rev-vdW-DF2 with spin-orbit coupling gives an antiparallel bilayer of MoSe2 on WSe2 in AbA BaB stacking (sites lettered from the bottom, anions in capitals, strained to a common lattice) (remark: not checked against measurements) a valence band maximum relative to the vacuum above (at K) of -5.132 eV, a share of the valence band maximum on layer 1 from the bottom of 98 %, a share of the valence band maximum on layer 2 from the bottom of 2 %, a conduction band minimum relative to the vacuum above (at 0.53 of the way from Γ to K) of -4.130 eV, a share of the conduction band minimum on layer 1 from the bottom of 39 % and a share of the conduction band minimum on layer 2 from the bottom of 61 %. LDA on r2SCAN+rVV10 geometries gives a shorted capacitor of tetragonal (P4mm) BaTiO3 (001) between Ir-ended IrAl(001) electrodes (16 cation planes thick, ending in TiO2 below and BaO above, CsCl-type IrAl strained to fit the film, abrupt single-domain model) (remark: not checked against measurements; the electrode is strained by up to 6.2%; a band edge may be pinned at the Fermi level; carriers spilled into the film in r2SCAN+rVV10, so barriers and fields reflect a pinned band edge, not the interface; such voltages were far off in lab checks, mostly with the wrong sign) a built-in voltage (top electron barrier minus bottom, at zero displacement field) of 0.10 V. HSE06 predicts that As interstitial migration in diamond-cubic Ge (Fd3̄m) (path: the lowest for long-range travel, charge +1) (remark: a rival form or path lies close; the same calculation in r2SCAN missed its lab check) has a migration volume (positive if pressure raises the barrier) of -2.8 Å³, a slope of the migration barrier with tensile biaxial strain in the (001) plane (minimum over orientations) of -30 meV/%, a slope of the migration barrier with tensile biaxial strain in the (001) plane (maximum over orientations) of 82 meV/%, a slope of the migration barrier with tensile strain under uniaxial stress along [110] (minimum over orientations) of -62 meV/% and a slope of the migration barrier with tensile strain under uniaxial stress along [110] (maximum over orientations) of 62 meV/%. r2SCAN + T-matrix and Boltzmann transport gives Co on C's site in C (Fd-3m) (charge +1, no free-carrier scattering, 1e20 defects/cm³, 300 K, relaxation-time approximation) (remark: this method missed its lab check on dopants that give free carriers) a phonon frequency (below which 50% of the heat is carried) of 9.3 THz and a phonon mean free path (below which 50% of the heat is carried) of 260 nm. DD-RSH-CAM predicts that As on O's site in α-Ga2O3 (R-3c) (remark: the host's gap may be too wide; this method missed its lab check) has a transition level above valence band (+5/+4) of 3.17 eV, a transition level below conduction band (+5/+4) of 2.73 eV, a transition level above valence band (+4/+3) of 3.49 eV, a transition level below conduction band (+4/+3) of 2.41 eV, a transition level above valence band (+3/+1) of 3.84 eV and a transition level below conduction band (+3/+1) of 2.07 eV. PBE0-D3(BJ) on r2SCAN+rVV10 geometries predicts that the reaction B-N + NH3 → B-NH2 + H-N of one molecule with one B-N bond in a-SiBCN (8 at.% H, Si₂₈B₂₄N₅₄C₈H₁₀ supercell) (at one 1.46 Å bond picked for a low transition state, with the attacked B bonded to 1 N and 2 C, and the leaving N to 1 B and 2 Si at angles of 98° and 130° to the bond) (remark: the same calculation in r2SCAN+rVV10 missed its lab check on reaction energies; the glass is a bond-switching model; this glass's gap and easiest reactions may be those of defects; the attacked bond doesn't fully break) has a reaction energy (from the free gas and the empty glass, negative if favourable) of -0.83 eV. r2SCAN-D4/SMD//B3LYP-D4 predicts that the aqueous cleavage of the Si-Ge bond of Si(GeH3)(OH)2-GeH3 (a cluster model of SiGe) by F⁻ with NH4⁺ (3 further explicit waters, etchant at 1 mol/L, its parts already together, associative path) (remark: this method missed its lab check) has a Gibbs energy of the product complex relative to the separated reactants (25 °C) of -78.3 kJ/mol. r2SCAN gives near-interfacial V_O in an amorphous HfO₂/InGa₃Zn₂O₈ bilayer, both layers amorphous (6.3 Å into the amorphous InGa3Zn2O8 from interface 1) (remark: one site in one model; the glass itself may hold the carrier; a nearby site is lower; a lower state of another sort isn't counted; a lower structure may be missing; the same calculation in HSE06 missed its lab check) a transition level above valence band of amorphous InGa3Zn2O8 (+2/0) of 1.19 eV. r2SCAN gives the B-O pair (interstitial B and interstitial O) in Al (Fm-3m) (108-site supercell, 4.42 Å apart, sharing no host neighbours, B beside 6 Al, O beside 4 Al) (remark: not checked against measurements) a binding energy (positive if they attract) of -0.015 eV. PBE0-D3(BJ)//ωB97X-D3(BJ) predicts that the gas-phase dissociative electron attachment e⁻ + ZnEt(OH) → ZnEt⁻ + OH (remark: not checked against measurements) has a thermochemical threshold energy at 0 K of 3.45 eV. transition-state theory on optB88-vdW//r2SCAN+rVV10 gives p-toluidine adsorbed on clean Mo(110) surface (1.12 nm² cell) (remark: not checked against measurements) a Arrhenius activation energy of molecular desorption (250 °C) of 3.04 eV, a log10 of the rate constant of molecular desorption in s⁻¹ (150 °C) of -16.1, a log10 of the rate constant of molecular desorption in s⁻¹ (250 °C) of -9.2, a log10 of the rate constant of molecular desorption in s⁻¹ (350 °C) of -4.5 and a log10 of the rate constant of molecular desorption in s⁻¹ (450 °C) of -1.2. transition-state theory on r2SCAN+rVV10 gives the reaction O-H* + Ru(tmm)(CO)3 → O-Ru(CO)3(tmm·H)* (Ru(tmm)(CO)3 = tricarbonyl(trimethylenemethane)ruthenium) at a full inhibitor layer of butanethiol (bound by BuSH + OH* → C4H9S* + H2O; 3.8 per nm²), less one molecule per cell, on non-crystalline RuO₂ skin on Ru(0001) carrying 3.8 OH groups per nm² (native oxide of ruthenium, modelled) (1.57 nm² cell, gas at 10 Pa) (remark: not checked against measurements; a higher saddle may lie on the way; an unconfirmed saddle; its electronic state is in doubt; one patch of a glass that a learned potential made; the product can fall back, so it assumes a further step that takes 1 s; the reference layer relaxed to a lower form; with estimated vibrations) a log10 of the net rate per site in s⁻¹, ignoring competing reactions (150 °C) of -25.2, a log10 of the net rate per site in s⁻¹, ignoring competing reactions (250 °C) of -23.1 and a log10 of the net rate per site in s⁻¹, ignoring competing reactions (350 °C) of -21.6. r2SCAN+rVV10 gives a free-standing (111) film of 5 cation layers cut from non-polar orthorhombic (Pbcn) ZrO2 (indexed on a 5.0 × 5.6 × 5.2 Å cell, with 1 HF taken up on each face per 48 Å² cell) (remark: not checked against measurements; the Pbcn crystal isn't quite a minimum; it may have no barrier to the lower form; only metastable) a change from the bulk in the spacing between cation layers 1 and 2 (counted from the surface, mean of both faces) of 0.3 % and a change from the bulk in the spacing between cation layers 2 and 3 (counted from the surface, mean of both faces) of 0.8 %. r2SCAN ΔSCF on r2SCAN+rVV10 geometries predicts that a C atom (bonded to O and 2 C; one of 2 alike) of intact adsorbed acetylacetone (enol) on bare GaAs (110) substrate (coverage 0.74 per nm²) (remark: its lab check passed, but had no case like this; less sure, as electrons probably drifted into a level that the hole pulls down) has a core-level C 1s binding energy (from the vacuum level of the adsorbate-free surface, calibrated to one measured line) of 291.89 eV. PBEsol predicts that La/Ta co-substituted Pca2₁ HfO₂ (La on 3.12% of cation sites, Ta on 3.12% of cation sites) (stress-free, one quasi-random Hf30LaTaO64 cell) (remark: not checked against measurements) has a mean optical permittivity of 5.17. HSE06 on r2SCAN geometries gives an O atom (bonded to 1 In and 2 Ga at 1.84 to 2.08 Å) in InGaZnO₄ (amorphous, low density, 4.75 g/cm³) (defect-free, quenched sample 6) (remark: such values missed their lab check; a learned potential made the glass) a quadrupole coupling C_Q of ¹⁷O of 5.93 MHz. r2SCAN with semicore states gives a Ga atom (bonded to 4 O at 1.81 to 1.91 Å) in amorphous Ga-Zn-O with Ga:Zn = 2:1 (defect-free, quenched sample 1) (remark: such values missed their lab check; a learned potential made the glass) a quadrupole coupling C_Q of ⁷¹Ga of -21.1 MHz. r2SCAN predicts that La-doped polar orthorhombic HfO₂ (Pca2₁) with La on 6.25% of cation sites and charge-compensating vacancies on 1.56% of O sites ((111) film at -3% biaxial strain, one quasi-random Hf30La2O63 cell, single domain, axis 1 the long one and 3 along the polarization as counted from fluorite) (remark: not checked against measurements) has an elastic constant C44 of 87 GPa, an elastic constant C55 of 77 GPa and an elastic constant C66 of 114 GPa. ωB97M-V//PBE0-D3(BJ) gives the gas-phase reaction Al(vinyl)Cl2 → AlCl2 + vinyl (remark: not checked against measurements) a bond dissociation enthalpy at 298 K of 390.9 kJ/mol, a Gibbs energy of reaction at 298 K and 1 bar of 340 kJ/mol, a Gibbs energy of reaction at 500 K and 1 bar of 305 kJ/mol and a Gibbs energy of reaction at 700 K and 1 bar of 270 kJ/mol. LAK on r2SCAN geometries predicts that a Ga atom (bonded to 4 O; 3.96 Å from the defect) at an O vacancy holding one H (charge +1; as H on metal; the missing O was bonded to 4 Zn; nearest metals Zn at 1.8 Å, Zn at 2.0 Å, Zn at 2.5 Å, Zn at 3.0 Å and Ga at 3.0 Å) in amorphous Ga-Zn-O with Ga:Zn = 1:2 (remark: such values missed their lab check; a learned potential made the glass) has a quadrupole coupling C_Q of ⁷¹Ga of 25.6 MHz. r2SCAN ΔSCF on r2SCAN+rVV10 geometries predicts that an O atom (in ClMoO2; bonded to Mo, and to Ti of the surface) of reacted MoO2Cl2 (split into ClMoO2 (on Si and Ti) and Cl (on Ti)) on bare C54-TiSi2(001) (coverage 0.64 per nm²) (remark: not checked against measurements; the thin slab distorts; the surface is metastable, as it has a lower form; other products may be lower) has a core-level O 1s binding-energy shift (relative to O bonded to Mo in gaseous MoO2Cl2, after adding the adsorbate-free surface's work function) of -4.58 eV, an initial-state part of the O 1s shift (relative to O bonded to Mo in gaseous MoO2Cl2, after adding the adsorbate-free surface's work function) of -1.72 eV and a final-state (screening) part of the O 1s shift (relative to O bonded to Mo in gaseous MoO2Cl2, after adding the adsorbate-free surface's work function) of -2.86 eV. CCSD(T)//ωB97X-D3(BJ) gives the gas-phase dissociative ionization e⁻ + Mn(EtCp) → Mn⁺ + EtCp + 2 e⁻ (remark: not checked against measurements) a thermochemical threshold energy at 0 K of 9.90 eV. r2SCAN+rVV10 predicts that the reaction Ti* + 4 F* + Sn(acac)2(g) → Ti vacancy + TiF3(acac)(g) + SnF(acac)(g) at a top Ti atom (originally bonded to 4 O and 2 F) on fluorinated anatase TiO₂ (101) slab with 10.3 F atoms per square nanometre (1.16 nm² cell) (remark: this method missed its lab check on which materials etch) has an overall reaction energy per atom removed of 3.33 eV. HSE06 ΔSCF on r2SCAN+rVV10 geometries gives a Hf atom (in Cl3Hf; bonded to 3 Cl, and to O of the surface) of the adsorbed product of the step O-H* + HfCl4 → O-HfCl3* + HCl on Si₀.₅Ge₀.₅(100) with Si–OH and Ge–H on every dimer, alternating sides along the dimer row (coverage 0.82 per nm²) (remark: its lab check passed, but had no case like this; one random arrangement of the alloy; its calibration, in a metal, may not carry over; the product may have lower forms; less sure, as electrons probably drifted into a level that the hole pulls down; less sure for a transition metal in a compound) a core-level Hf 4f7/2 binding energy (from the vacuum level of the adsorbate-free surface, calibrated to one measured line) of 21.99 eV.